Computed values

With r²SCAN+rVV10, we obtain for an adsorbed Pt monomer on compressively strained Ag(111) (3%, biaxial) a nearest-neighbour distance to Ag at the saddle point for the most facile hop of 2.59 angstrom, a saddle-point height over the outermost atom of the clean surface, lowest-energy hopping path of 1.97 angstrom, a Bader charge at the transition state of the lowest-barrier hop of -0.42 e and a magnitude of the adatom's Hirshfeld magnetic moment (spin only) at the easiest hop's transition state of 0.00 Bohr magnetons.
Calculations on an adsorbed Co monomer on a pseudomorphic Ag double layer on Mo(110) with r²SCAN+rVV10 (remark: a lower site may have been missed; the added element's arrangement is assumed) yield a closest Ag separation at the energetically most favourable adsorption site of 2.60 angstrom, an adatom z coordinate at its ground-state site, with the clean surface's topmost atom at z = 0 of 1.78 angstrom, a Bader partial charge at the energetically preferred site of 0.22 e and an adatom local spin magnetic moment, magnitude, by Hirshfeld analysis at the energetically most favorable site of 2.17 Bohr magnetons.